Simulation summary

We ran r2SCAN meta-GGA on ZrNbB4 (Pmma) (periodic 2/2 multilayer) and found that its density is 6.457 g/cm³, its mean distance to the nearest neighbour is 2.018 Å, its lattice constant a is 3.132 Å, its lattice constant b is 3.452 Å, its lattice constant c is 10.82 Å and its mean distance from Zr to its 12 nearest neighbours is 2.509 Å.

We ran r2SCAN meta-GGA on Pt8Ni2ZnHg (I4/mmm) and found that its density is 18.23 g/cm³, its mean distance to the nearest neighbour is 2.688 Å, its lattice constant a is 3.937 Å, its lattice constant c is 22.85 Å, its mean distance from Zn to its 12 nearest neighbours is 2.797 Å and its mean distance from Hg to its 12 nearest neighbours is 2.797 Å.

We ran HSE06 hybrid DFT on Cs2SrCaI2Br4 (I4/mmm) and found that its density is 3.675 g/cm³, its mean distance to the nearest neighbour is 3.184 Å, its lattice constant a is 8.279 Å, its lattice constant c is 12.75 Å and its mean distance from the Ca site to its 6 nearest neighbours is 2.951 Å.

When LiCl (rock salt, Fm-3m) is measured, the density is 2.068 g/cm³ (295 K, X-ray density). When LiCl (P63/mmc) is calculated with r2SCAN meta-GGA, the density is 1.793 g/cm³, the mean distance to the nearest neighbour is 2.403 Å, the lattice constant a is 4.161 Å, the lattice constant c is 5.235 Å and the mean distance from the Cl site to its 5 nearest neighbours is 2.489 Å.

We ran r2SCAN meta-GGA on Mg3PtAl3Si2 (P-62m) and found that its density is 4.359 g/cm³, its mean distance to the nearest neighbour is 2.614 Å, its lattice constant a is 6.669 Å, its lattice constant c is 4.006 Å and its mean distance from the Pt site to its 9 nearest neighbours is 2.629 Å.

We ran r2SCAN meta-GGA on TaAu (P4/nmm) and found that its density is 17.87 g/cm³, its mean distance to the nearest neighbour is 2.828 Å, its lattice constant a is 3.418 Å, its lattice constant c is 6.012 Å and its mean distance from the Ta site to its 14 nearest neighbours is 3.036 Å.

When LiRhIn2 (Fm-3m) is calculated with r2SCAN meta-GGA, the density is 8.348 g/cm³, the mean distance to the nearest neighbour is 2.799 Å, the lattice constant a is 6.464 Å and the mean distance from the Rh site to its 8 nearest neighbours is 2.799 Å.

When zinc-blende SiGe ((110)-plane biaxial strain: -1%) is calculated with r2SCAN meta-GGA, the density is 3.989 g/cm³, the mean distance to the nearest neighbour is 2.382 Å, the shortest distance from Ge to its first shell of neighbours is 2.382 Å, the longest distance from Ge to its first shell of neighbours is 2.394 Å and the strain normal to the (110) plane is 0.447 %.

We ran r2SCAN meta-GGA on LaRuZn (P-6m2) and found that its density is 7.774 g/cm³, its mean distance to the nearest neighbour is 2.736 Å, its lattice constant a is 4.331 Å, its lattice constant c is 4.016 Å and its mean distance from the Ru site to its 3 nearest neighbours is 2.500 Å.

We ran r2SCAN meta-GGA on InScB2P4 (I-42m) and found that its density is 3.693 g/cm³, its mean distance to the nearest neighbour is 2.149 Å, its lattice constant a is 4.784 Å, its lattice constant c is 11.99 Å and its mean distance from the P site to its 2 nearest neighbours is 2.017 Å.

When Ba4Mn4Sn3Ge (I4mm) is calculated with DFT (PBEsol) (remark: not the ground state), the density is 5.950 g/cm³, the mean distance to the nearest neighbour is 2.883 Å, the lattice constant a is 6.628 Å, the lattice constant c is 15.22 Å and the mean distance from the Ba site to its first shell of neighbours is 3.648 Å.

We ran r2SCAN meta-GGA on Pb2ZrHfO6 (R3m) and found that its density is 8.893 g/cm³, its mean distance to the nearest neighbour is 2.109 Å, its lattice constant a is 5.878 Å, its lattice constant c is 14.61 Å and its mean distance from the Hf site to its 6 nearest neighbours is 2.094 Å.